Q: What does r²SCAN give for GaRhEr (space group Pnma, no. 62)?
A: The 4p orbital population per Ga atom (occupied states) is 2.1 and the centroid of the occupied Ga 4p PDOS (E_F = 0) is -2.87 eV.

Q: What does r²SCAN give for Ag7Au5 (space group Pmm2)?
A: The ω_p is 7.86 eV, the RMS Fermi velocity is 12.6 ×10⁵ m/s, the resistivity–mean free path product (ρλ) is 10.3 ×10⁻¹⁶ Ω m², the lowest plasma frequency ω_p is 7.44 eV, the largest principal plasma frequency is 8.47 eV and the ρλ product along the best axis is 8.77 ×10⁻¹⁶ Ω m².

Q: What does r²SCAN give for Au4PdBa5 (space group P4/mmm, no. 123)?
A: The mean imaginary part of the interband dielectric function from 800 to 2500 nm is 7.8.

Task: estimate the r²SCAN result for NdB2C2 (space group P4/mbm, no. 127).
Answer: 5d orbital population per Nd atom (occupied states) 1.8, centroid of the occupied Nd 5d PDOS (E_F = 0) -4.12 eV, 2p orbital population per B atom (occupied states) 2.2, 2p orbital population per C atom (occupied states) 3.4 and centroid of the occupied C 2p PDOS (E_F = 0) -5.20 eV

Task: estimate the r²SCAN result for Pt4Ni4W (space group I4/mmm, no. 139).
Answer: CIELAB lightness L* 87, a* coordinate in CIELAB color space -1, b* value 0.00 and CIELAB chroma 1

Task: estimate the HSE result for Al5La3S12 (space group Ia-3d, no. 230).
Answer: calculated direct gap E_g^dir 2.95 eV and calculated band gap including spin-orbit coupling 2.92 eV

Task: estimate the r²SCAN result for Al3ZnAu4Sr2 (space group P-4m2, no. 115).
Answer: single-crystal elastic constant C11 124 GPa, single-crystal elastic constant C12 40.4 GPa, single-crystal elastic constant C13 72.5 GPa, single-crystal elastic constant C33 104 GPa, single-crystal elastic constant C44 25.6 GPa and single-crystal elastic constant C66 15.4 GPa

Task: estimate the r2SCAN shifted to the HSE06 gap result for Cu2ZnSnS4 (space group I-4).
Answer: calculated energy difference ΔE (absorption onset minus band gap) 0.05 eV, E_onset (direct absorption, α = 10/μm) 2.21 eV, optical absorption coefficient for vertical transitions at a wavelength of 589 nm 8.5 per μm and ideal solar cell efficiency for a 0.5 μm thick absorber with direct absorption only 31.9 %

Q: What does r2SCAN+rVV10 give for C12H26Br2CaN6O8 (space group P-1)?
A: The effective electron mass at 11° to the [101] direction is 1.9 m_e, the electron effective mass m_e* at 30° from a is 3.2 m_e and the m_e* at 13° from the (010) plane normal is 14 m_e.

Q: What does r²SCAN give for Ti4GaN3 (space group P6_3/mmc, no. 194)?
A: The CIELAB lightness L* is 84, the a* coordinate in CIELAB color space is -1, the b* value is 12 and the CIELAB chroma is 12.

Task: estimate the r2SCAN+U+rVV10 result for PbInCrCl6 (space group P312).
Answer: hole effective mass in the ab plane 1.5 m_e and effective mass of holes in the c direction 3.8 m_e

Task: estimate the r2SCAN+rVV10 result for Sc5YSb6 (space group C2/m, no. 12).
Answer: reflectivity (450 nm) 43 %, reflectivity (550 nm) 43 %, reflectivity (633 nm) 44 % and reflectivity (650 nm) 44 %

Task: estimate the HSE result for MnBiSr2S5 (space group Cmc2_1, no. 36).
Answer: calculated band gap 0.68 eV

Task: estimate the r²SCAN result for Cu2Pd9Ni (space group P4/mmm, no. 123).
Answer: absolute value of eQV_zz/h at the copper nucleus 1.00 MHz and highest-frequency Cu NQR line 0.500 MHz

Task: estimate the r²SCAN result for GaMgYLa (space group F-43m, no. 216).
Answer: average volume of lanthanum atoms by Bader partitioning 27.3 Å³, average volume of yttrium atoms by Bader partitioning 20.6 Å³, average volume of magnesium atoms by Bader partitioning 22.7 Å³ and average volume of gallium atoms by Bader partitioning 35.7 Å³

Task: estimate the HSE result for MnIBr (space group P2_1/c, no. 14).
Answer: maximum absolute site-projected moment within Mn spheres 4.56 Bohr magnetons

Task: estimate the r2SCAN+rVV10 result for Pb3Na2I8 (space group C2/m, no. 12).
Answer: average partial charge on sodium by Bader partitioning 0.87 e, average partial charge on lead by Bader partitioning 1.01 e and average partial charge on iodine by Bader partitioning -0.60 e

Task: estimate the r²SCAN result for CaAgRb2F6 (space group P4/mmm, no. 123).
Answer: maximum spin moment within an atomic sphere 0.54 Bohr magnetons

Task: estimate the r²SCAN result for NaPb (space group I41/acd).
Answer: shear modulus G 11.0 GPa, E-modulus 27.3 GPa, lateral contraction ratio ν 0.25, density 6.11 g/cm³, bulk modulus B 17.8 GPa and Ranganathan–Ostoja-Starzewski anisotropy index 0.14

Q: What does r2SCAN+U give for CePbLiBr6 (space group P-31c, no. 163)?
A: The electron density-of-states effective mass is 20 m_e, the effective DOS N_c (T = 300 K) is 2.2e+21 cm⁻³, the energy difference from the first conduction band to the next with the same spin is 0.00 eV, the E_CBM(opposite spin) − E_CBM is 0.78 eV, the m_h* (DOS) is 25 m_e and the effective DOS N_v (T = 300 K) is 3.2e+21 cm⁻³.

Task: estimate the r²SCAN result for InNi2Y2 (space group P4/mbm, no. 127).
Answer: imaginary part of the interband dielectric function at 0.5 eV 72, imaginary part of the interband dielectric function at 0.75 eV 58, imaginary part of the interband dielectric function at 1 eV 31, imaginary part of the interband dielectric function at 1.25 eV 31, imaginary part of the interband dielectric function at 1.5 eV 22 and imaginary part of the interband dielectric function at 2 eV 18

Q: What does r2SCAN+rVV10 give for URbBr6 (space group R-3, no. 148)?
A: The energy above the hull (EAH) is 0.0 meV/atom, the cohesive energy is 3.59 eV/atom, the density is 4.84 g/cm³ and the SOC-corrected formation energy is -1.639 eV/atom.

Q: What does r2SCAN+rVV10 give for C12H16Cl2O2 (space group P2_1/c, no. 14)?
A: The electric field gradient V_zz at O is 17.1 ×10²¹ V/m², the quadrupole asymmetry parameter for oxygen is 0.80, the absolute value of eQV_zz/h at the oxygen nucleus is 10.6 MHz, the highest-frequency O NQR line is 2.90 MHz, the electric field gradient V_zz at Cl is 33.0 ×10²¹ V/m² and the quadrupole asymmetry parameter for chlorine is 0.03.

Task: estimate the r²SCAN result for Pt8La2Ge (space group Amm2, no. 38).
Answer: Pt–Ge nearest-neighbor distance 2.33 Å, Pt–Pt nearest-neighbor distance 2.66 Å and La–Pt nearest-neighbor distance 3.05 Å

Task: estimate the HSE result for PuK3Si2O7 (space group Cmcm, no. 63).
Answer: calculated direct gap E_g^dir 2.82 eV

Task: estimate the r2SCAN+U result for α-CrPO4-type SrCo2FeP3O12.
Answer: cell volume per atom 12.0 Å3/atom

Task: estimate the r2SCAN+rVV10 result for Ba5TlI5 (space group C2/m, no. 12).
Answer: 5p orbital population per I atom (occupied states) 5.7 and centroid of the occupied I 5p PDOS (E_F = 0) -4.91 eV

Q: What does r²SCAN give for TiWCr4 (space group F-43m)?
A: The ω_p is 4.08 eV, the RMS Fermi velocity is 3.01 ×10⁵ m/s and the resistivity–mean free path product (ρλ) is 9.68 ×10⁻¹⁶ Ω m².

Task: estimate the r²SCAN result for Ca2LaAg6 (space group P6/mmm).
Answer: unscreened plasma energy of the conduction electrons 4.28 eV, lowest principal unscreened plasma frequency 4.03 eV, ħω of the lowest plasmon 9.35 eV, −Re(ε)/Im(ε) at a wavelength of 633 nm 1.2, solar-weighted absorptance of an optically thick sample 31 % and light transmittance τ_v of a 10 nm layer 43 %

Q: What does r²SCAN give for AlPtTi2 (space group Immm, no. 71)?
A: The imaginary part of the interband dielectric function at 3 eV is 14 and the imaginary part of the interband dielectric function at 5 eV is 8.3.

Task: estimate the r²SCAN result for AgTi3C (space group Pm-3m, no. 221).
Answer: CIELAB lightness L* 80, a* coordinate in CIELAB color space 0.00, b* value 2 and CIELAB chroma 2

Task: estimate the r2SCAN+SOC result for GaSI (space group Pca21).
Answer: valence-band spin-splitting energy 25 meV, valence-band spin-splitting coefficient α 0.32 eV Å, conduction-electron spin splitting 0.00 meV and conduction-band spin-splitting coefficient α 0.16 eV Å